Calculated properties

Calculations on a free pair of neutral calcium and gold atoms (lowest-lying state found, measured from the free-atom dissociation limit) with scalar-relativistic PBE0 (remark: not checked against measurements) yield a two-body interaction energy at 0.3 Å separation of 9000.5 eV, a two-body interaction energy at 0.35 Å separation of 6046.1 eV, a two-body interaction energy at 0.4 Å separation of 4168.1 eV, a two-body interaction energy at 0.45 Å separation of 2943.6 eV, a two-body interaction energy at 0.5 Å separation of 2134.3 eV and a two-body interaction energy at 0.6 Å separation of 1198.0 eV.